Computed values

## CaHgF4 (calcium mercury fluoride) [P4/mmm, tetragonal]
SevenNet-0 (machine-learned potential) results
remark: without LO-TO splitting
highest zone-center phonon frequency: 360 cm⁻¹

## B2Al4N5P [P3m1, trigonal]
DFT (r2SCAN) results
formation energy: -0.85 eV per atom

## HfSeTe [P3m1, trigonal], +3% biaxial strain parallel to (0001), zero out-of-plane strain
r²SCAN+D3(BJ) results
lowest optical phonon at the zone centre (negative if imaginary): 89.64 cm⁻¹

## CaYAgTe3 [Cmcm]
DFT (LDA) results
calculated smallest direct gap: 0.905 eV

## In2Al5N4As3 [R3m, rhombohedral]
DFT-PBEsol results
formation energy: -0.59 eV per atom

## HfMoPt4 intermetallic [Pmmm, orthorhombic]
PET-OMat-S (machine-learned potential) results
lowest optical phonon at the zone centre (negative if imaginary): 73.68 cm⁻¹

## AgGaSn [Fmmm]
BEEF-vdW results
formation energy: 0.06 eV per atom

## InGa4Sb3Te3 [Pmm2, orthorhombic]
DFT (r2SCAN) results
mean distance from In to its 4 nearest neighbours: 2.800 Å

## L12 ZrRh3 [Pm-3m, cubic], +3.6% biaxial strain parallel to (111), zero out-of-plane strain
r²SCAN-L results
density of states within about 0.2 eV of the Fermi level: 1.001 states/eV per atom
mean Fermi velocity: 3.937 10⁵ m/s
energy relative to the unstrained cell: 56.44 meV/atom
mean in-plane stress, positive in tension: 15.04 GPa

## In4SnO8 [C2/m], -2.4% uniaxial strain along [001], other dimensions held
DFT-PBEsol results
calculated smallest direct gap: 1.433 eV

## Au2Al2Se3S [P1]
hybrid DFT (HSE06) results
mean distance from Se to its 4 nearest neighbours: 2.526 Å

## MoCuNi2 [I4/mmm], on the lattice of MoPtNi2
rev-vdW-DF2 results
net magnetic moment: 0.00 μB per atom

## ScTiNO2 [I212121, orthorhombic]
DFT-PBEsol results
remark: without LO-TO splitting
highest zone-center phonon frequency: 864 cm⁻¹

## Ba2Ag2AsBi [P-6m2, hexagonal]
DFT-PBEsol results
remark: without LO-TO splitting
highest zone-center phonon frequency: 157 cm⁻¹

## Al2NP [Pmn21, orthorhombic], +1% isotropic strain within the (001) plane
mBJ results
calculated band gap: 1.11 eV

## Rb2BaSnI6 (rubidium barium tin iodide) [R3, rhombohedral]
SG4 results
remark: doubtful: it includes the strain energy of another functional's geometry
formation energy: -1.35 eV per atom

## KLiO [Cmce], +0.75% shear strain between [100] and [010]
evGW0@r²SCAN results
calculated band gap: 5.06 eV

## KBeAs (potassium beryllium arsenide) [P-6m2, hexagonal]
MACE-MPA-0 (machine-learned potential) results
shear modulus (Hill average): 27.87 GPa
Young's modulus (Hill average): 68.55 GPa
elastic constant C11: 118.6 GPa
elastic constant C12: 31.23 GPa
elastic constant C13: 14.01 GPa
elastic constant C33: 55.81 GPa

## HfSnPtSe6 (hafnium tin platinum selenide) [R3, rhombohedral], -1.2% isotropic strain within the (0001) plane
r²SCAN+D3(BJ) results
remark: without LO-TO splitting
highest zone-center phonon frequency: 235 cm⁻¹

## Hf5S (hafnium sulfide) [C2/m, monoclinic]
MACE-MPA-0 (machine-learned potential) results
volume: 20.9 Å³ per atom

## VTi2SiC4 [P3m1, trigonal]
hybrid DFT (HSE06) results
density of states within about 0.2 eV of the Fermi level: 0.241 states/eV per atom

## MgMoAu2 intermetallic [P4/mmm, tetragonal], lattice fixed to that of MgMoIr2
DFT (r2SCAN) results
density of states within about 0.2 eV of the Fermi level: 0.401 states/eV per atom
mean Fermi velocity: 5.844 10⁵ m/s

## copper zinc silicon sulfide [Pc, monoclinic]
DFT (LDA) results
calculated band gap: 1.52 eV
experimental value: Cu2ZnSiS4 (α, orthorhombic): band gap 3.04 eV

## half-Heusler HfIrSb [F-43m, cubic]
PET-OMAD-S (machine-learned potential) results
formation energy: -0.90 eV per atom

## ZnIn2GeO6 [R-3, rhombohedral]
DFT-PBEsol results
bulk modulus: 146 GPa

## ordered Mg0.2Zn0.8Se [I-4, tetragonal]
DFT-PBEsol results
static dielectric constant: 9.6

## Ta4W2Mo3 intermetallic [P-3m1, trigonal]
PET-MAD-S 1.6 (machine-learned potential) results
shear modulus (Hill average): 74.59 GPa
Young's modulus (Hill average): 196.3 GPa
elastic constant C11: 278.3 GPa
elastic constant C12: 128.7 GPa
elastic constant C13: 127.8 GPa
elastic constant C33: 276.1 GPa

## MgZrCu4 intermetallic [F-43m, cubic]
hybrid DFT (HSE06) results
Poisson's ratio (Hill average): 0.296
longitudinal speed of sound in a polycrystal: 5.123 km/s
transverse speed of sound in a polycrystal: 2.757 km/s
elastic Debye temperature: 374.0 K

## Hf2ZrTiO8 (hafnium zirconium titanium oxide) [Cmm2, orthorhombic], -2.4% isotropic strain within the (001) plane
CHGNet 0.3.0 (machine-learned potential) results
energy relative to the unstrained cell: 14.87 meV/atom
mean in-plane stress, positive in tension: -8.084 GPa

## Ni2AuAg intermetallic [Fm-3m, cubic], lattice fixed to that of Ni2AuSn
DFT (r2SCAN) results
lowest optical phonon at the zone centre (negative if imaginary): 119.3 cm⁻¹

## K2S [Fm-3m]
GW (G₀W₀@LDA) results
calculated band gap: 4.13 eV

## AgTi4 [I4/mmm]
DFT (r2SCAN) results
formation energy: 0.01 eV per atom